Calculated properties

Formula & Space group & Case & Functional & Remark & Result \\
\hline
bare Ti(0001) & - & O atom (in C5H7O; bonded to C, and to 3 Ti of the surface) of reacted acetylacetone (enol) (split into C5H7O (on Ti), O (on Ti) and H (on Ti)), coverage 0.84 per nm² & r²SCAN+rVV10 & other products may be lower & O–C bond length 1.53 Å; length of the shortest bond from oxygen to surface titanium 2.01 Å; max. O-Ti bond length (adsorbate-substrate) 2.22 Å; z − z(top heavy atom of the adsorbate-free surface) 1.3 Å \\
bilayer of ZrSSe (Se-Zr-S from the bottom) on HfSe$_{2}$ in AbC BaC stacking & - & sites lettered from the bottom, anions in capitals, strained to a common lattice & DFT (LDA) & not checked against measurements & energy measured from that of the AbC AcB stacking sequence -0.04 meV per unit cell; interlayer gap Δz between the interfacial atomic planes 2.947 Å; potential step (top vacuum minus bottom vacuum) -102.1 mV; rigid-layer shear mode frequency 14.2 cm^-1; interlayer breathing mode frequency in the rigid-layer approximation 33.8 cm^-1 \\
hydroxylated alpha-Al$_{2}$O$_{3}$ (0001) carrying 15.3 × 10¹⁴ bridging OH/cm² & - & band of the umbrella of CH3 bonded to Si (3 modes per cell) at the reacting site before the step O-SiMe3* + Al2Me6 → O-Al2Me5* + SiMe4 (earlier: SiMe3(NMe2) binds at O-H and loses NMe2 as HNMe2), 1.4 nm² cell & rev-vdW-DF2 & such values missed their lab check in r2SCAN+rVV10 & intensity-weighted average harmonic wavenumber 1217 cm^-1 \\
gallium zinc oxide (amorphous, 2 Ga per 1 Zn) & - & O atom (bonded to 2 Ga and 1 Zn; 3.57 Å from the defect) at interstitial H (charge +1; as a hydroxyl; nearest metals Zn at 2.4 Å, Zn at 2.5 Å, Ga at 2.6 Å, Zn at 2.7 Å and Ga at 3.0 Å) & DFT-r2SCAN & not checked against measurements; a learned potential made the glass; includes a lasting rearrangement of the glass; without the cell's charged background, about 0.2 eV higher per unit of positive charge; with the core hole its sign may differ & O 1s binding energy shift in the initial-state approximation, relative to the O mean in the pristine film -0.16 eV; initial-state contribution to the O 1s binding energy shift, referenced to the same atom with no defect present 0.04 eV \\
In at the Σ13 (31-40)[0001] symmetric tilt grain boundary in hcp Ru & - & one solute atom per 0.83 nm² & RPBE & the same calculation in r2SCAN missed its lab check & ΔE$_{seg}$ for the most stable segregation site, bulk Ru substitutional reference (negative = attractive) -1.35 eV \\
reactant complex (RC) for the ligand-exchange reaction TaI$_{5}$ + SiH(CH$_{3}$)$_{3}$ → TaHI$_{4}$ + SiI(CH$_{3}$)$_{3}$ in the gas phase & - & singlet & PBE0-D3(BJ)//ωB97X-D3(BJ) & not checked against measurements & enthalpy relative to the separated reactants at 298 K -57.2 kJ mol⁻¹ \\
rutile GeO$_{2}$ & P4$_{2}$/mnm & substitutional N on the O site (NO), net spin 0 μB at charge +5 and 1 μB at charge +4, in a metastable form at charge +5 & DFT-r2SCAN & it has rearranged away from the named sites; the same atoms are lower as another defect; an unsure charge correction; one charge would lose its carrier to a band; from an extrapolated curve; such values missed their lab check & Franck–Condon shift d$_{FC}$ in charge state +5, from the geometry of charge state +4 1.13 eV; Huang–Rhys factor S for relaxation in charge state +5 from the geometry of charge state +4 26 \\
ZnSe (F-43m) with Al on 3.12% of the Zn sites (6.9×10²⁰ cm⁻³) & - & periodic array of neutral dopants, at the undoped r2SCAN lattice, no spin-orbit coupling & TASK on r²SCAN geometries & not checked against measurements & free-electron count per dopant 1 \\
WC & P$\bar{6}$m2 & Be diffusing by the vacancy mechanism, on C's site, paired with a vacancy of C & optB86b-vdW on r²SCAN geometries & the same calculation in r2SCAN missed its lab check & E$_{a}$ for diffusion at constant c$_{v}$ 2.66 eV \\
diamond cubic Si & Fd$\bar{3}$m & Au at a substitutional site paired with Cr in an interstitial position (Au$_{Si}$–Cr$_{i}$), in its lowest form at each charge & DFT-r2SCAN & - & algebraically smallest eigenvalue of P$_{ij}$, the elastic dipole tensor, in the -1 charge state with E$_{F}$ at the valence-band edge (positive if the crystal expands) 1.3 eV; second-largest principal value of the elastic dipole tensor P$_{ij}$ at q = -1 with the Fermi level at the valence band edge (positive sign for expansion) 6.0 eV; elastic dipole tensor, max. principal value (q = -1, E$_{F}$ at VBM, > 0 for expansion) 8.8 eV \\
p(2×2)-reconstructed Ge(100) slab (initially adsorbate-free, tilted dimers) with HCl added at an areal density of 3.1 nm⁻² & - & recoil ejection of H from the surface, kick along the outward normal to the H atom, which has 1 H-Ge bond to the surface and lies 0.52 Å below the highest atom, 1.28 nm² cell at 0 K & r²SCAN molecular dynamics & this method missed its lab check on differences between elements' cohesive energies; from the kinematics of one elastic head-on hit from behind, so not a sputtering threshold & He ion energy at which the maximum energy transfer equals the threshold recoil energy 5.04 eV; Ne ion energy at which the maximum energy transfer equals the threshold recoil energy 17.9 eV; Ar ion energy at which the maximum energy transfer equals the threshold recoil energy 33.7 eV; Kr ion energy at which the maximum energy transfer equals the threshold recoil energy 68.9 eV; Xe ion energy at which the maximum energy transfer equals the threshold recoil energy 107 eV; threshold electron energy for knock-on ejection 1.49 keV \\
gaseous AlH3(NH3) & - & name: amminetrihydridoaluminium & binary-encounter-Bethe (BEB) theory on G0W0 levels//ωB97X-D3(BJ) & not checked against measurements & Maxwellian electron-impact ionization rate coefficient at T$_{e}$ = 2 eV 3.2e-16 m³/s; Maxwellian electron-impact ionization rate coefficient at T$_{e}$ = 3 eV 2.4e-15 m³/s; Maxwellian electron-impact ionization rate coefficient at T$_{e}$ = 5 eV 1.4e-14 m³/s; Maxwellian electron-impact ionization rate coefficient at T$_{e}$ = 10 eV 6.6e-14 m³/s \\
clean Au(100) surface after uptake of 0.7 H atoms/nm² & - & removal of one surface atom as AuH(g), 1.34 nm² cell & r²SCAN+rVV10 & not checked against measurements; an upper bound & minimum removal energy over the sites sampled, any ligands coming from the surface 3.21 eV \\
amorphous In-Ga-Zn oxide (In:Ga:Zn = 1:3:6) & - & O atom (neighbours Ga at 1.85 Å (which has 4 O), Zn at 1.93 Å (4 O), Zn at 2.03 Å (4 O)), defect-free, quenched sample 8, 1 eV broadening, energy scale calibrated to ZnO's measured peak & LAK with a full core hole on r²SCAN geometries & such values missed their lab check; a learned potential made the glass & oxygen K-edge XAS onset (0.25 Mb cross-section threshold) 531.96 eV; normalized first moment of the O K-edge XAS spectrum over 528–548 eV 538.43 eV; O K-edge NEXAFS peak position (1st of 3) 533.7 eV; hν at the 2nd of 3 O K-edge absorption maxima 536.7 eV; energy of the 3rd of 3 peaks in the O K-edge XAS spectrum 547.0 eV \\
HfZrO4 & Pc & Al on Zr's site next to W on Hf's site, polar orthorhombic phase, Hf and Zr in alternate (001) planes, charge -1, spin 1, about C1 symmetry, nucleus: W with 7 O at 2.02 to 2.27 Å, part of the defect and with the most spin & r²SCAN on HSE06 geometries & - & Voronoi spin population of the atom 1.477 electrons \\
V_O with added F near the a-La$_{2}$O$_{3}$/a-HfO$_{2}$ interface & - & 0.5 Å into the amorphous HfO2 from interface 1 & DFT-HSE06 & one site in one model; a lower structure may be missing; not checked against measurements & energy released on binding a free F atom, with the Fermi level at the valence-band maximum of amorphous La$_{2}$O$_{3}$ 3.18 eV; energy required to remove the F atom to a free atom, with the Fermi level at midgap of amorphous La$_{2}$O$_{3}$ 5.55 eV \\